Na<sub>2</sub>RuTaO<sub>6</sub> (space group #14)
functional: r2SCAN
largest atomic magnetic moment: 1.36 Bohr magnetons
magnetic polarization J: 0.00 T
energy by which FM order is favored over the best competing order: -168 meV per magnetic atom

Mn<sub>16</sub>O<sub>31</sub> (space group #42)
functional: r2SCAN+U
remark: the magnetic order is undecided
magnetic moment: 0.04 μB/atom